DFT-HSE06 gives a-In-Si-O (In:Si = 5:1) containing an H_i defect (Δμ = 0 relative to ½H₂, E_F = CBM, sample 3 with 155 atoms) (remark: a learned potential made the glass; not checked against measurements) a formation energy of the energetically most favourable site, charge +1 of -1.34 eV and a lowest formation energy over sites at charge -1, considering only hydride configurations at -1 of 0.23 eV.
HSE06 (relaxed in HSE06) predicts that H_i defect in amorphous In-Sn-Zn oxide, cation ratio In:Sn:Zn = 4:1:1 (Δμ = 0 relative to ½H₂, E_F = CBM, sample 2 with 150 atoms) (remark: a learned potential made the glass; not checked against measurements; includes a lasting rearrangement of the glass) has a minimum E_form over sites (q = -1, hydroxyl next to 2 trapped electrons) of 0.52 eV.
DFT-r2SCAN gives an interstitial H atom in amorphous InGaSnZnO of composition In:Ga:Sn:Zn = 2:1:1:2 (Δμ = 0 relative to ½H₂, E_F = CBM, sample 6 with 145 atoms) (remark: a learned potential made the glass; not checked against measurements) a formation energy of the energetically most favourable site, charge +1 of -1.66 eV and a lowest formation energy over sites at charge -1, considering only hydride configurations at -1 of 1.00 eV.
HSE06 (relaxed in HSE06) gives H_i defect in amorphous In-Al-Zn oxide, cation ratio In:Al:Zn = 3:1:2 (Δμ = 0 relative to ½H₂, E_F = CBM, sample 1 with 154 atoms) (remark: a learned potential made the glass; not checked against measurements; includes a lasting rearrangement of the glass) a minimum E_form over sites (q = -1, hydroxyl next to 2 trapped electrons) of -0.04 eV.
DFT-r2SCAN gives interstitial H in amorphous Sn-Zn oxide (Sn:Zn = 1:1) (155-atom sample no. 4, Fermi level at the conduction band minimum, against ½H2) (remark: a learned potential made the glass; not checked against measurements) a formation energy of the energetically most favourable site, charge +1 of -1.45 eV, a lowest formation energy over sites at charge -1, considering only hydride configurations at -1 of 0.94 eV and a minimum E_form over sites (q = -1, hydroxyl next to 2 trapped electrons) of 0.10 eV.
HISS predicts that a-In-Hf-O (In:Hf = 5:1) containing an H_i defect (Δμ = 0 relative to ½H₂, E_F = CBM, sample 6 with 155 atoms) (remark: a learned potential made the glass; not checked against measurements; includes a lasting rearrangement of the glass) has a minimum E_form over sites (q = -1, hydroxyl next to 2 trapped electrons) of -0.10 eV.
HISS predicts that vacant O site in amorphous In–Zn oxide (In:Zn = 2:1) (Δμ = 0 relative to ½O₂, E_F = CBM, sample 4 with 168 atoms) (remark: a learned potential made the glass; not checked against measurements) has a formation energy of the energetically most favourable site, charge +2 of 1.94 eV.
HISS gives a-In-Ge-O (In:Ge = 5:1) containing an H_i defect (Δμ = 0 relative to ½H₂, E_F = CBM, sample 6 with 155 atoms) (remark: a learned potential made the glass; not checked against measurements; includes a lasting rearrangement of the glass) a minimum E_form over sites (q = -1, hydroxyl next to 2 trapped electrons) of 0.60 eV.
DFT-r2SCAN gives H_i defect in amorphous In-W-Zn oxide, cation ratio In:W:Zn = 3:1:2 (Δμ = 0 relative to ½H₂, E_F = CBM, sample 3 with 155 atoms) (remark: a learned potential made the glass; not checked against measurements; includes a lasting rearrangement of the glass) a minimum E_form over sites (q = -1, hydroxyl next to 2 trapped electrons) of -0.36 eV.
DD-PBE0 gives interstitial H in amorphous In-Ga-Mg oxide (In:Ga:Mg = 1:1:1) (154-atom sample no. 1, Fermi level at the conduction band minimum, against ½H2) (remark: a learned potential made the glass; not checked against measurements; corrected for the glass's own relaxation) a formation energy of the energetically most favourable site, charge +1 of -0.47 eV.
DD-PBE0 gives H_i defect in amorphous In-Ga-Zn oxide, cation ratio In:Ga:Zn = 1:4:1 (Δμ = 0 relative to ½H₂, E_F = CBM, sample 7 with 174 atoms) (remark: a learned potential made the glass; not checked against measurements) a formation energy of the energetically most favourable site, charge +1 of -0.26 eV.
HSE06 (relaxed in HSE06) predicts that interstitial H in amorphous In-Ga oxide (In:Ga = 2:1) (180-atom sample no. 7, Fermi level at the conduction band minimum, against ½H2) (remark: a learned potential made the glass; not checked against measurements) has a minimum E_form over sites (q = -1, hydroxyl next to 2 trapped electrons) of 0.55 eV.
HSE06 (relaxed in HSE06) gives a-In-Mg-O (In:Mg = 5:1) containing an H_i defect (Δμ = 0 relative to ½H₂, E_F = CBM, sample 3 with 145 atoms) (remark: a learned potential made the glass; not checked against measurements) a formation energy of the energetically most favourable site, charge +1 of -1.40 eV and a lowest formation energy over sites at charge -1, considering only hydride configurations at -1 of 1.18 eV.
DFT-HSE06 gives H_i defect in amorphous In-Si-Zn oxide, cation ratio In:Si:Zn = 3:1:2 (Δμ = 0 relative to ½H₂, E_F = CBM, sample 4 with 145 atoms) (remark: a learned potential made the glass; not checked against measurements) a formation energy of the energetically most favourable site, charge +1 of -0.92 eV and a lowest formation energy over sites at charge -1, considering only hydride configurations at -1 of 0.47 eV.
DD-PBE0 predicts that H_i defect in amorphous In-Ga-Zn oxide, cation ratio In:Ga:Zn = 3:1:1 (Δμ = 0 relative to ½H₂, E_F = CBM, sample 8 with 168 atoms) (remark: a learned potential made the glass; not checked against measurements) has a lowest formation energy over sites at charge -1, considering only hydride configurations at -1 of 0.67 eV.
HISS gives vacant O site in amorphous In–Zn oxide (In:Zn = 1:1) (Δμ = 0 relative to ½O₂, E_F = CBM, sample 6 with 162 atoms) (remark: a learned potential made the glass; not checked against measurements) a formation energy of the energetically most favourable site, charge +2 of 2.76 eV.
DD-PBE0 gives H_i defect in amorphous In-Ga-Zn oxide, cation ratio In:Ga:Zn = 1:1:2 (Δμ = 0 relative to ½H₂, E_F = CBM, sample 1 with 162 atoms) (remark: a learned potential made the glass; not checked against measurements) a formation energy of the energetically most favourable site, charge +1 of -0.77 eV.
HISS gives interstitial H in amorphous In-Ti oxide (In:Ti = 5:1) (155-atom sample no. 1, Fermi level at the conduction band minimum, against ½H2) (remark: a learned potential made the glass; not checked against measurements) a formation energy of the energetically most favourable site, charge +1 of -1.20 eV and a lowest formation energy over sites at charge -1, considering only hydride configurations at -1 of 0.08 eV.
DD-PBE0 gives interstitial H in amorphous In2O3 (in cells of 150 atoms) (Δμ = 0 relative to ½H₂, E_F = CBM, sample 5 with 150 atoms) (remark: a learned potential made the glass; not checked against measurements) a formation energy of the energetically most favourable site, charge +1 of -1.30 eV, a lowest formation energy over sites at charge -1, considering only hydride configurations at -1 of 1.31 eV and a minimum E_form over sites (q = -1, hydroxyl next to 2 trapped electrons) of 0.95 eV.